Simulation summary

We ran ωB97X-D3(BJ) on gaseous SiCl3(NEt2)⁻ (doublet, anion of: trichloro(diethylamino)silane) and found that its shortest Si-Cl distance (center to ligand) is 2.140 Å, its longest Si-Cl distance (center to ligand) is 2.297 Å, its Si-N distance is 1.737 Å, its smallest Cl-Si-Cl angle is 95 degrees, its largest Cl-Si-Cl angle is 155 degrees and its smallest Cl-Si-N angle is 99 degrees.
We ran ωB97X-D3(BJ) on gaseous SiCl3(acac) (name: (acetylacetonato)trichlorosilane) and found that its shortest Si-Cl distance (center to ligand) is 2.057 Å, its longest Si-Cl distance (center to ligand) is 2.111 Å, its shortest Si-O distance (center to ligand) is 1.717 Å, its longest Si-O distance (center to ligand) is 1.885 Å, its smallest Cl-Si-Cl angle is 95 degrees and its largest Cl-Si-Cl angle is 122 degrees.
We ran PBE0-D3(BJ) on gaseous SiCl3(NEtMe) and found that its shortest Si-Cl distance (centre to ligand) is 2.034 Å, its longest Si-Cl distance (centre to ligand) is 2.049 Å, its Si-N distance (centre to ligand) is 1.684 Å, its intrinsic atomic orbital charge on the central Si is 1.23 e and its Bader charge on the central Si is 3.01 e.